| crystal | space group | case | theory | remark | result |
|---|---|---|---|---|---|
| AgCu2La8(110) | C2/m, no. 12 | 5.0 Å film | r²SCAN | - | average nearest-neighbor distance ⟨dNN⟩ 2.909 Å; vertical distance between the film's topmost and bottommost nuclei 3.603 Å; minimum atomic pair distance r_min 2.595 Å |
| Hf2NbO8Ta(100) | Cmm2, no. 35 | 10.2 Å film | HSE06 | doubtful: a label or description may not fit the structure that was computed | vacuum work function 3.92 eV |
| Al3As2InSb2 | Cmm2, no. 35 | neutral V_In, 32-atom cell | r2SCAN+D3(BJ) | - | computed max. energy gap near EF 0.457 eV; computed energy gap between occupied and unoccupied states 0.000 eV |
| BiCaCu | P4/nmm, no. 129 | Sn_Bi, 1 in 8 | HSEsol | - | DOS near EF (about ±0.4 eV) 0.119 states/eV per atom |
| InGa3N4 | P3m1 | neutral Ga vacancy (site 1 of 6), 48-atom cell | HLE16 | - | net spin magnetisation per cell 3 Bohr magnetons; largest local magnetic moment (spin contribution) 0.638 Bohr magnetons |
| Nb4Sn3(101) | I4/mmm, no. 139 | 10.6 Å film | HSE06 | doubtful: it includes the strain energy of another functional's geometry | surface energy per unit area 1.90 J/m2 |
| AuInNiSn(010) | C2/m, no. 12 | 4.1 Å film | PBEsol | - | DOS near EF (about ±0.2 eV) 0.552 states/eV per atom |
| Ge2IrNiSi2 | R-3m, no. 166 | Al_Ge, 1 in 8 | BLYP | doubtful: it includes the strain energy of another functional's geometry | substitution energy -1.52 eV |
| CaI6KSb(11-20) | P312, no. 149 | 3.9 Å film | PBEsol | - | valence band maximum below the vacuum level 6.10 eV |
| AlAsGaSb | R3m, no. 160 | Pb_Ga (next to 4 As), 1 in 8 | r2SCAN+SOC | - | substitution energy 1.45 eV |
| Rb2Ag2CdHgSe4 | C222 | - | mTASK | doubtful | harmonic average of the effective mass of holes over crystal directions 1.452 m0 |
| TiV2C2 | - | (11-20) film, about 7 Å thick (on the ordered crystal's own axes), with Zr for the outermost Ti | r²SCAN | - | DOS near EF (about ±0.2 eV) 0.425 states/eV per atom; spin polarization near the Fermi level 5.46 %; largest local magnetic moment (spin contribution) 0.737 Bohr magnetons |
| Al5Ta4 | I4/mmm, no. 139 | neutral V_Ta, 27-atom cell, Ta-rich | HSE06 | doubtful: it includes the strain energy of another functional's geometry | formation energy 2.39 eV |
| CaHBr2 | P-1 | - | BEEF-vdW | - | computed max. energy gap near EF 5.133 eV; computed energy gap between occupied and unoccupied states 5.133 eV |
| GaInSe3 | P21/m, no. 11 | free-standing 2D crystal, 3 layers | r2SCAN+D3(BJ) | - | harmonic average of the effective mass of holes over crystal directions 0.569 m0 |
| Bi2Co2ScTa(010) | Pmn21, no. 31 | 8.6 Å film | HSE03+SOC | - | computed Eg^dir 0.442 eV |